First-principles data

Task: estimate the r2SCAN meta-GGA result for AgVAsO6 (space group #15).
Answer: As 4p electron count per atom (filled states) 1.1, band center ε_4p − E_VBM of occupied As states -6.08 eV, O 2p electron count per atom (filled states) 4.9 and band center ε_2p − E_VBM of occupied O states -3.32 eV

Q: What does r2SCAN meta-GGA give for CaPt3As (space group P4/nmm)?
A: The ρλ along the worst axis is 18.2 ×10⁻¹⁶ Ω m².

Q: What does r2SCAN meta-GGA give for Zr5CuSn3 (space group P63/mcm)?
A: The Zr 4d electron count per atom (filled states) is 3.2, the centroid of the occupied Zr 4d PDOS (E_F = 0) is -1.66 eV, the Cu 3d electron count per atom (filled states) is 9.6, the centroid of the occupied Cu 3d PDOS (E_F = 0) is -3.30 eV, the Sn 5s electron count per atom (filled states) is 1.3 and the centroid of the occupied Sn 5s PDOS (E_F = 0) is -7.76 eV.

Q: What does r2SCAN+rVV10 give for K4US5 (space group #79)?
A: The band center ε_3p − E_VBM of occupied S states is -1.35 eV.

Task: estimate the r2SCAN meta-GGA result for LiScS2 (space group #166).
Answer: electron density-of-states effective mass 1.6 m₀, conduction-band effective DOS at 300 K 5.2e+19 cm⁻³, ΔE to next CB 1.88 eV, effective mass (holes) 0.78 m₀, m_dh* 2.1 m₀ and effective density of states for holes at T = 300 K 7.5e+19 cm⁻³

Q: What does r2SCAN+U shifted to the HSE06 gap give for MoO2 (space group Fm-3m)?
A: The zero-frequency electronic refractive index is 2.60, the electronic contribution to the dielectric constant is 6.75, the index of refraction at 589 nm is 2.72, the Abbe coefficient is 18, the absorption threshold for vertical transitions at α = 1 μm⁻¹ is 3.59 eV and the theoretical offset of the absorption onset above the band gap is 0.98 eV.

Q: What does r2SCAN+rVV10 give for Rb4Y3PuSe8 (space group #166)?
A: The absolute local spin moment on Pu including SOC is 4.64 μ_B and the net μ_spin (SOC) is 4.85 μB per formula unit.

Q: What does r2SCAN+U give for BaNiCo2F8 (space group #2)?
A: The ΔH_f is -2.71 eV per atom.